Simulation summary

## Ni$_5$Co in P2/m, (001) facet, 18.0 Å film
EAM (force field) results
surface energy γ: 2.22 J/m²

## NbNaK$_2$Se$_4$ in I$\bar{4}$2m, (100) facet, 15.9 Å film
DFT-PBEsol results
remark: doubtful: the cells may differ in a second way, such as a distortion that only some of them made, so their differences needn't come from the stated change
surface energy γ: 0.18 J/m²

## Nb$_5$Ta$_2$ in R$\bar{3}$m, (0001) facet, 19.9 Å film
r2SCAN+SOC results
surface energy γ: 2.89 J/m²

## MoN2 in P-6m2, (11-20) surface, 5.8 Å film
PET-OMat-S (machine-learned potential) results
surface energy γ: 2.50 J/m²

## ordered ScSe$_{0.8}$S$_{0.2}$ in Immm, (010) facet, 8.0 Å film
DFT-r2SCAN results
surface energy γ: 0.48 J/m²

## BiCsN in C2/m, (010) facet, 8.1 Å film
DFT-HSE06 results
remark: doubtful: it includes the strain energy of another functional's geometry
surface energy γ: 0.12 J/m²

## AgScTe$_2$ in R3m, (11$\bar{2}$0) facet, 8.4 Å film
DFT-r2SCAN results
surface energy γ: 0.36 J/m²

## Au3In5Sn in Imm2, (100) surface, 9.2 Å film
DFT-HSE06 results
remark: doubtful: it includes the strain energy of another functional's geometry
surface energy γ: 0.62 J/m²

## IrRuBaAs$_2$ in I$\bar{4}$m2, (100) facet, 4.1 Å film
DFT-PBEsol results
surface energy γ: 1.27 J/m²

## BaScCuTe3 in P21/m, (001) surface, 9.2 Å film
DFT-r2SCAN results
surface energy γ: 0.31 J/m²

## Sc4SiTe3 in I4/mmm, (100) surface, 5.7 Å film
MACE-MPA-0 (machine-learned potential) results
surface energy γ: 0.37 J/m²

## AuRuNb in Cmcm, (100) facet, 7.6 Å film
DFT-r2SCAN results
surface energy γ: 2.16 J/m²

## Zn$_3$CdSe$_2$Te$_2$ in P3m1, (11$\bar{2}$0) facet, 8.4 Å film
DFT-HSE06 results
surface energy γ: 0.15 J/m²

## GaIn$_4$P$_2$As$_3$ in C2, (100) facet, 4.7 Å film
PET-MAD-S 1.6 (machine-learned potential) results
surface energy γ: 0.99 J/m²

## NiPdLaGe$_2$ in P4/nmm, (100) facet, 4.2 Å film
optB86b-vdW results
remark: doubtful: it includes the strain energy of another functional's geometry
surface energy γ: 1.40 J/m²

## Al$_2$BaGe$_2$ in I4/mmm, (101) facet, 16.1 Å film
SevenNet-l3i5 (machine-learned potential) results
surface energy γ: 0.48 J/m²